First-principles data

compound, symmetry, theory, result
PbN2H6F2, C2/m, r2SCAN+rVV10, V_zz(F) -2.55 ×10²¹ V/m²; quadrupole asymmetry parameter for fluorine 0.62
Sc3SiSe2, Immm, r2SCAN, mean net atomic charge of Sc from Bader analysis 1.62 e; mean net atomic charge of Si from Bader analysis -1.96 e; mean net atomic charge of Se from Bader analysis -1.44 e